(1 -2 2) triclinic OTa6 surface [P-1]
functional: r2SCAN
WF: 4.38 eV

TiRuSi [Pnma], (112) surface
functional: r2SCAN
WF: 4.49 eV

RuP4 [P21/c], (121) surface
functional: r2SCAN
WF: 5.09 eV

(1 1 0) cubic antiperovskite Ca3GeO surface
functional: r²SCAN+rVV10
WF: 1.90 eV

(10-10) trigonal OZr2 surface [P-31m]
functional: r2SCAN
WF: 3.17 eV

(3 1 0) tetragonal S4SiY5 surface [I4/m]
functional: r2SCAN
WF: 2.58 eV

(0 0 1) orthorhombic Cu5K3Se5 surface [C2221]
functional: r²SCAN+rVV10
WF: 2.04 eV

(11-20) rhombohedral AgBi5Te2 surface [R3m]
functional: r²SCAN+rVV10
WF: 4.27 eV

Ti5Si4 [Pnma], (301) surface
functional: r2SCAN
WF: 3.91 eV

(1 1 0) monoclinic CoMnSi4 surface [C2/m], without spin polarization
functional: r2SCAN
WF: 4.99 eV

(0001) trigonal As12Ga4K3MgMn12Na3Te4 surface [P-3m1]
functional: r2SCAN
WF: 1.55 eV

(1 2 0) orthorhombic HgPt2Sb surface [Pbcm]
functional: r2SCAN
WF: 4.68 eV

(1 2 0) orthorhombic B4Co7Zn surface [Amm2]
functional: r2SCAN
WF: 4.67 eV

(1 5 1) orthorhombic Al5Ti surface [Cmmm]
functional: r2SCAN
WF: 4.30 eV

(10-10) hexagonal Li2Sb3Ti3 surface [P63/mcm]
functional: r2SCAN
WF: 4.51 eV

(2 1 0) tetragonal Tc3W surface [P42/mmc]
functional: r2SCAN
WF: 4.48 eV